Computed values

compound	space group	method	calculated E$_{g}$ (direct) [eV]
GaHCl2	P-1	r2SCAN+rVV10	5.36
BiAlO3	R-3	r2SCAN+rVV10	3.67
Cs3TaTe4	R3c	HSE06	2.30
PbHgF4	R-3m	HSE06	4.25